At the LAK + defect scattering theory level, one extra In atom in CoSi2 [No. 225] (in a Si site, the original Si pushed off it) (remark: not checked against measurements; less reliable, as a host atom has left its site) shows a specific residual resistivity (dilute limit) of 18.0 μΩ cm per at.%.

According to PBEsol + defect scattering theory, interstitial O next to a vacancy of Cu in CuAl2 [I4/mcm] (remark: not checked against measurements) has a direction-averaged residual resistivity per atomic percent in the dilute limit of 10.9 μΩ cm per at.%.

At the RPBE + defect scattering theory level, the N_i–V_Zr pair in Al3Zr [No. 139] (D0_23 structure) (remark: not checked against measurements; another form has nearly the same energy) shows a direction-averaged residual resistivity per atomic percent in the dilute limit of 45.3 μΩ cm per at.%.

According to LAK + defect scattering theory, C at a vacancy of Ni near Ni on Al's site in Ni2Al3 [No. 164] (one Al(2d) atom replaced) (remark: not checked against measurements; another form has nearly the same energy) has a direction-averaged residual resistivity per atomic percent in the dilute limit of 30.9 μΩ cm per at.%.

According to LAK + defect scattering theory, interstitial Cl in Cu2Al3 [P-3m1] (having pushed one Cu off its site) (remark: not checked against measurements; less reliable, as a host atom has left its site) has a direction-averaged residual resistivity per atomic percent in the dilute limit of 32.9 μΩ cm per at.%.

According to PBEsol + defect scattering theory, the N_i–V_Si pair in TiSi2 [No. 63] (4c-site Si vacancy, first neighbor Si at 2.38 Å) (remark: not checked against measurements) has a direction-averaged residual resistivity per atomic percent in the dilute limit of 39.4 μΩ cm per at.%.

At the LAK + defect scattering theory level, interstitial O next to a vacancy of Ti in Al2Ti [Cmmm] (with the a axis shorter than b) (remark: not checked against measurements) shows a direction-averaged residual resistivity per atomic percent in the dilute limit of 57.3 μΩ cm per at.%.

According to r2SCAN + defect scattering theory, interstitial O next to a vacancy of Al in Al3V [I4/mmm] (vacancy on the 4d Al site, D022 structure) (remark: not checked against measurements; only the initial slope, as a whole at.% may add far less; may not be converged with the cell's size; it's magnetic in only some functionals) has a direction-averaged residual resistivity per atomic percent in the dilute limit of 400 μΩ cm per at.%, a Δρ0,a/c in the dilute limit of 472 μΩ cm per at.% and a c-axis residual resistivity per atomic percent in the dilute limit of 256 μΩ cm per at.%.

According to LAK + defect scattering theory, O at a vacancy of Ni near Ni on Al's site in Ni5Al3 [No. 65] (replacing one 4j Al atom, with the a axis shorter than b) (remark: not checked against measurements; probably only metastable against splitting into two defects) has a direction-averaged residual resistivity per atomic percent in the dilute limit of 43.3 μΩ cm per at.%.

At the RPBE + defect scattering theory level, the O_i–V_Sc pair in ScSi [No. 63] (in a hole beside the vacant site) (remark: not checked against measurements; another form may be the real one) shows a direction-averaged residual resistivity per atomic percent in the dilute limit of 67.2 μΩ cm per at.%.